DFT results

Ba5Bi2P in C2/c; r2SCAN+rVV10; elastic constant C46: 1.8 GPa
intermetallic MoAl5 in P6_322; DFT (r2SCAN); elastic constant C11: 259 GPa; elastic constant C12: 67.9 GPa; elastic constant C13: 61.7 GPa; elastic constant C33: 300 GPa; elastic constant C44: 114 GPa
Tb3NTe3 in P21/c; r2SCAN+rVV10; elastic constant C44: 27.0 GPa; elastic constant C55: 26.8 GPa; elastic constant C66: 21.9 GPa; elastic constant C15: -4.6 GPa; elastic constant C25: -3.5 GPa; elastic constant C35: -6.8 GPa
intermetallic Ti6WCo5 in Immm; DFT (r2SCAN); elastic constant C44: 81.7 GPa; elastic constant C55: 94.2 GPa; elastic constant C66: 82.3 GPa